Simulation summary

Compound & Case & Method & Remark & Result \\
\hline
gas-phase reaction Al(N(CH3)2)2(CH3) → Al(N(CH3)2)(CH3N)(CH3) + CH3 & - & a collision-limit estimate on ωB97M-V//PBE0-D3(BJ) with Lindemann falloff & not checked against measurements & log10 of an upper bound on the rate constant in s⁻¹ (300 °C, in 100 Pa of N2) -12.9 \\
TiN(100) (clean surface) & reaction Hf(NMe2)4 → C8H23HfN4* + H* (by C-H scission, on the surface's metal atoms; Hf(NMe2)4 = tetrakis(dimethylamido)hafnium) at a full inhibitor layer of butanal (bound by butanal → C4H7O* + ½ H2; 5.6 per nm²), less one molecule per cell,, lateral cell area 1.78 nm², under 10 Pa of gas & transition-state theory on optB88-vdW//r2SCAN+rVV10 & not checked against measurements; a higher saddle may lie on the way; an unconfirmed saddle; assumes that the H is carried off; with estimated vibrations & log10 of the net rate per site in s⁻¹, ignoring competing reactions (150 °C) -23.9; log10 of the net rate per site in s⁻¹, ignoring competing reactions (250 °C) -20.9; log10 of the net rate per site in s⁻¹, ignoring competing reactions (350 °C) -18.8 \\